Computed values

According to r2SCAN meta-GGA, CaHfAs2 (space group R-3m, No. 166) has a density ρ of 6.72 g/cm³, an energy relative to the most stable decomposition products of -138 meV/atom, an atomization energy per atom of 4.90 eV per atom and an electronic density of states at the Fermi level N(EF) of 0.11 per eV per atom.

According to r2SCAN meta-GGA, calcium trisulfide (space group P-42_1m, No. 113) has a density ρ of 2.75 g/cm³, an energy relative to the most stable decomposition products of 153 meV/atom and an atomization energy per atom of 3.81 eV per atom.

According to r2SCAN meta-GGA, ordered MgTe0.75S0.25 (space group Pmm2, No. 25) has a density ρ of 3.47 g/cm³, an energy relative to the most stable decomposition products of 39 meV/atom and an atomization energy per atom of 3.25 eV per atom.

At the r2SCAN+U level, CuZn7Ni8O16 (space group C2/m, No. 12) shows a density ρ of 6.86 g/cm³ and an energy relative to the most stable decomposition products of 68 meV/atom.

According to r2SCAN meta-GGA, LaCu8Al4 (space group I4/mmm, No. 139) has a density ρ of 6.71 g/cm³, an energy relative to the most stable decomposition products of 88 meV/atom, an atomization energy per atom of 4.06 eV per atom and an electronic density of states at the Fermi level N(EF) of 0.49 per eV per atom.

According to r2SCAN meta-GGA, V15Mo (space group Pm-3m, No. 221) (spin-unpolarized) has a density ρ of 6.66 g/cm³, an atomization energy per atom of 4.75 eV per atom and an electronic density of states at the Fermi level N(EF) of 1.608 per eV per atom.

At the r2SCAN+rVV10 level, SrZn2As2 (space group P-3m1) shows a density ρ of 5.54 g/cm³, an energy relative to the most stable decomposition products of -91 meV/atom and an atomization energy per atom of 3.10 eV per atom.

According to r2SCAN meta-GGA, MgPdAu4 (space group C2/m) has a density ρ of 15.06 g/cm³, an energy relative to the most stable decomposition products of 28 meV/atom, an atomization energy per atom of 3.56 eV per atom and an electronic density of states at the Fermi level N(EF) of 0.28 per eV per atom.

At the r2SCAN meta-GGA level, Sc4NiIr3 (space group I4/mmm, No. 139) shows a density ρ of 10.33 g/cm³, an energy relative to the most stable decomposition products of 3 meV/atom, an atomization energy per atom of 6.24 eV per atom and an electronic density of states at the Fermi level N(EF) of 0.40 per eV per atom.

At the r2SCAN+rVV10 level, Sc6Bi5Te (space group C2/m, No. 12) shows a density ρ of 7.53 g/cm³, an energy relative to the most stable decomposition products of 5 meV/atom, an atomization energy per atom of 4.32 eV per atom and an electronic density of states at the Fermi level N(EF) of 0.26 per eV per atom.

Experimentally, YBiTe3 (Bi2Te2S type, R-3m) has a density of 6.78 g/cm³ (directly measured density). According to r2SCAN+D4, YBiTe3 (space group R3m, No. 160) has a density ρ of 6.48 g/cm³ and an energy relative to the most stable decomposition products of 27 meV/atom.

At the r2SCAN+rVV10 level, KBa3LaIn4Bi5 (space group Pc, No. 7) shows a density ρ of 7.09 g/cm³, an energy relative to the most stable decomposition products of 41 meV/atom, an atomization energy per atom of 3.26 eV per atom and an electronic density of states at the Fermi level N(EF) of 0.64 per eV per atom.